DFT results

Calculations on Sc on the Zr site (Sc_Zr) in m-zirconia with r2SCAN yield a number of unpaired electrons per defect of charge 0 of 1 and a number of unpaired electrons per defect of charge -1 of 0.0.